Computed values

At the HSE06 level, a neutral H interstitial in Rb2TeO4 (I4/mmm) (35-atom cell, from the pure elements) (remark: doubtful: it includes the strain energy of another functional's geometry) shows a defect formation enthalpy ΔH_f of 0.35 eV.
According to r²SCAN, a neutral oxygen monovacancy (next to 1 Ge and 2 Sn) in HfSn2GeO8 (P-4m2, tetragonal) (24-atom simulation cell, with respect to the elemental phases) has a defect formation enthalpy ΔH_f of 4.41 eV.
According to r²SCAN+D3(BJ)-ATM+SOC, neutral interstitial fluorine in Cs2BiF6 (P-3m1, trigonal) (27-atom simulation cell, with respect to the elemental phases) (remark: doubtful: it includes the strain energy of another functional's geometry) has a defect formation enthalpy ΔH_f of -1.77 eV.
At the r²SCAN+SOC level, a neutral tantalum monovacancy in MgTaPd6 (P4/mmm, tetragonal) (32-atom simulation cell, with respect to the elemental phases) (remark: doubtful: it includes the strain energy of another functional's geometry) shows a defect formation enthalpy ΔH_f of 3.83 eV.
At the r²SCAN+SOC level, a neutral nitrogen monovacancy (next to 2 Hf and 4 Zr) in Hf2Zr2N3 (P-1, triclinic) (28-atom simulation cell, with respect to the elemental phases) (remark: doubtful: it includes the strain energy of another functional's geometry) shows a defect formation enthalpy ΔH_f of 3.85 eV.
At the SevenNet-l3i5+D3(BJ) (machine-learned potential) level, a neutral Y vacancy (site 3 of 3) in La2Y3LuO9 (P3m1) (45-atom cell, from the pure elements) shows a defect formation enthalpy ΔH_f of 12.38 eV.
At the PBEsol level, a neutral copper monovacancy in KCuH2 (I-42d, tetragonal) (32-atom simulation cell, with respect to the elemental phases) shows a defect formation enthalpy ΔH_f of 1.23 eV.
According to LDA, a neutral scandium monovacancy in Y2ScGa2 (P4/mbm, tetragonal) (30-atom simulation cell, with respect to the elemental phases) (remark: doubtful: it includes the strain energy of another functional's geometry) has a defect formation enthalpy ΔH_f of 2.22 eV.
According to HSE06, neutral interstitial potassium in KInO2 (R-3m, rhombohedral) (28-atom simulation cell, with respect to the elemental phases) (remark: doubtful: it includes the strain energy of another functional's geometry) has a defect formation enthalpy ΔH_f of 5.30 eV.
At the HSE06 level, neutral interstitial hydrogen in r-boron nitride (R3m, rhombohedral) (supercell of 64 atoms, under boron-rich conditions) (remark: doubtful: it includes the strain energy of another functional's geometry) shows a defect formation enthalpy ΔH_f of 3.53 eV.
According to HSE06, a neutral gold monovacancy (next to 1 Au and 6 Sn) in Au6CuInSn8 (P-3m1, trigonal) (48-atom simulation cell, with respect to the elemental phases) (remark: doubtful: it includes the strain energy of another functional's geometry) has a defect formation enthalpy ΔH_f of 0.89 eV.
According to PBEsol, a neutral Si-on-C antisite (next to 1 C) in SiC (Amm2) (48-atom cell, C-rich) (remark: doubtful: the cell isn't fully relaxed) has a defect formation enthalpy ΔH_f of 0.54 eV.
According to r²SCAN+SOC, a neutral Cu interstitial in InGa6Sb7 (R3m) (42-atom cell, from the pure elements) (remark: doubtful) has a defect formation enthalpy ΔH_f of 1.56 eV.
At the HSE06 level, a neutral O interstitial in SrCa2Pt (Pnma) (32-atom cell, from the pure elements) (remark: doubtful: it includes the strain energy of another functional's geometry) shows a defect formation enthalpy ΔH_f of -5.19 eV.
At the SCAN+rVV10 level, a neutral indium monovacancy (site 4 of 5) in In7AlAs8 (Pmm2, orthorhombic) (32-atom simulation cell, with respect to the elemental phases) (remark: doubtful: it includes the strain energy of another functional's geometry) shows a defect formation enthalpy ΔH_f of 3.75 eV.
According to HSE06, a neutral rhodium monovacancy in Ca2IrRh3 (R-3m, rhombohedral) (24-atom simulation cell, with respect to the elemental phases) (remark: doubtful: it includes the strain energy of another functional's geometry) has a defect formation enthalpy ΔH_f of 1.67 eV.
At the LDA level, neutral interstitial oxygen in TiSiO4 (titanium orthosilicate) (P-42_1m, tetragonal) (48-atom simulation cell, with respect to the elemental phases) (remark: doubtful: it includes the strain energy of another functional's geometry) shows a defect formation enthalpy ΔH_f of 1.52 eV.
According to r²SCAN, a neutral scandium monovacancy (site 2 of 3) in Sc3MoN4 (P2/c, monoclinic) (32-atom simulation cell, with respect to the elemental phases) has a defect formation enthalpy ΔH_f of 5.39 eV.
At the PBEsol level, a neutral ruthenium monovacancy (site 4 of 5) in Ru5Rh4Pt (Pm, monoclinic) (40-atom simulation cell, with respect to the elemental phases) shows a defect formation enthalpy ΔH_f of 1.72 eV.
At the r²SCAN level, a neutral sulfur monovacancy (next to 3 Cd and 1 Mg) in Mg2Cd4S3Se3 (P3m1, trigonal) (36-atom simulation cell, with respect to the elemental phases) shows a defect formation enthalpy ΔH_f of 3.59 eV.
According to PBEsol+D3(BJ), a neutral calcium monovacancy (13-fold site) in SrCa3Zn2 (P4mm, tetragonal) (24-atom simulation cell, with respect to the elemental phases) (remark: doubtful: it includes the strain energy of another functional's geometry) has a defect formation enthalpy ΔH_f of 1.93 eV.
At the PBEsol level, neutral interstitial lead in galena (lead sulphide) (Fm-3m, cubic) (supercell of 32 atoms, under lead-rich conditions) shows a defect formation enthalpy ΔH_f of 3.19 eV.
At the WC level, a neutral manganese-on-antimony antisite defect in PbSb2O6-type manganese(II) antimonate (27-atom simulation cell, with respect to the elemental phases) (remark: doubtful: it includes the strain energy of another functional's geometry) shows a defect formation enthalpy ΔH_f of -1.65 eV.
At the r²SCAN+SOC level, a neutral tin monovacancy (site 3 of 3) in Sn4S3SeTe4 (Cm, monoclinic) (48-atom simulation cell, with respect to the elemental phases) (remark: doubtful: it includes the strain energy of another functional's geometry) shows a defect formation enthalpy ΔH_f of 1.02 eV.
According to PBEsol, neutral interstitial lanthanum in La6GeBi2Te3 (C2/m, monoclinic) (36-atom simulation cell, with respect to the elemental phases) has a defect formation enthalpy ΔH_f of 2.65 eV.
At the PET-OMAD-S (machine-learned potential) level, a neutral hafnium monovacancy (site 1 of 2) in Hf3TiN2 (Amm2, orthorhombic) (24-atom simulation cell, with respect to the elemental phases) shows a defect formation enthalpy ΔH_f of 3.13 eV.
According to HSE06+D3(BJ), neutral interstitial hydrogen in CoC4N2H8O4 (C2/m, monoclinic) (38-atom simulation cell, with respect to the elemental phases) (remark: doubtful: it includes the strain energy of another functional's geometry) has a defect formation enthalpy ΔH_f of 1.48 eV.
At the r²SCAN+rVV10 level, a neutral tantalum monovacancy (next to 8 W) in Ta4W3Ru (Pmmm, orthorhombic) (32-atom simulation cell, with respect to the elemental phases) shows a defect formation enthalpy ΔH_f of 5.70 eV.
At the WC level, a neutral In vacancy (site 5 of 6) in In2NP (Cm) (36-atom cell, from the pure elements) (remark: doubtful: it includes the strain energy of another functional's geometry) shows a defect formation enthalpy ΔH_f of 5.11 eV.
At the r²SCAN level, a neutral yttrium-on-copper antisite defect in YCuF6 (R-3, rhombohedral) (32-atom simulation cell, with respect to the elemental phases) shows a defect formation enthalpy ΔH_f of -10.03 eV.
According to r²SCAN, a neutral Al vacancy (site 3 of 4) in GaAl7P8 (P-42m) (64-atom cell, from the pure elements) has a defect formation enthalpy ΔH_f of 5.44 eV.
At the HSE06 level, a neutral Bi vacancy (site 2 of 2) in ZnBi2MnO6 (R3) (30-atom cell, from the pure elements) shows a defect formation enthalpy ΔH_f of 6.10 eV.